- the reaction CHCCHCHCCHC* → CCHCHCCHC* + CH* on Ru(10-11): harmonic transition-state theory on RPBE//rev-vdW-DF2 (remark: no saddle, as the path falls straight to the products) log₁₀ of the forward rate constant kf (s⁻¹) at 200 °C 9.7, log₁₀ of the forward rate constant kf (s⁻¹) at 300 °C 10.3, log₁₀ of the forward rate constant kf (s⁻¹) at 400 °C 10.6, lg(k_rev/s⁻¹) at 300 °C, site-normalised, unit coverages -1.2